First-principles data

beta-sodium metagallate was studied in an optimally tuned hybrid (PBE-based, with a spin-orbit correction), where its calculated excess of the least direct gap over the band gap, by the optimally tuned hybrid equals 0.00 eV.